First-principles data

According to r2SCAN meta-GGA, Ca_Ba in tetragonal Ag2BaSn2 (space group I4/mmm) (1/5 substitution) has a lattice constant a of 4.796 Å, a c of 11.56 Å, an average nearest-neighbor distance at the 16-coordinate dopant site of 3.699 Å and a change in average atomic volume of -1.731 %. According to r²SCAN+rVV10, I_Se (site 2 of 4) in trigonal Se4Ta2Te2W (space group P3m1) (1/16 substitution) has a lattice constant a of 3.486 Å, a c of 20.89 Å, an average nearest-neighbor distance at the 3-coordinate dopant site of 2.867 Å and a change in average atomic volume of 1.464 %. At the r2SCAN meta-GGA level, HfTiNi2Cu2In2 (space group P-4m2) shows a lattice constant a of 4.382 Å and a c of 6.229 Å. According to r2SCAN meta-GGA, BaCaIr2N2 (space group P-4m2) has a lattice constant a of 3.752 Å and a c of 7.892 Å. At the r2SCAN meta-GGA level, S substituting for As (site 2 of 3) in In5PAs3Sb (space group C2) (1 in 9) shows a lattice constant a of 6.181 Å, a unit cell dimension b of 30.77 Å, a c of 4.365 Å, an average nearest-neighbor distance at the 4-coordinate dopant site of 2.673 Å and a change in average atomic volume of 0.572 %. According to DFT (PBEsol), B_C in hexagonal CCr5Ge3 (space group P63/mcm) (25% B doping) has a lattice constant a of 7.016 Å, a c of 4.893 Å, an average nearest-neighbor distance at the 6-coordinate dopant site of 2.054 Å and a change in average atomic volume of 0.070 %. According to r2SCAN meta-GGA, Ge_S (site 3 of 3) in hexagonal Ga2S3 (space group P61) (1/18 substitution) has a lattice constant a of 6.526 Å, a c of 18.02 Å, an average nearest-neighbor distance at the 2-coordinate dopant site of 2.465 Å and a change in average atomic volume of 0.702 %. According to r2SCAN meta-GGA, Ti_Nb (next to 2 As and 4 P) in triclinic ordered Ta0.25Nb0.75As0.5P0.5 (space group P1) (1/9 substitution) has a lattice constant a of 3.382 Å, a unit cell dimension b of 6.269 Å, a c of 6.801 Å, an average nearest-neighbor distance at the 6-coordinate dopant site of 2.560 Å and a change in average atomic volume of -0.194 %.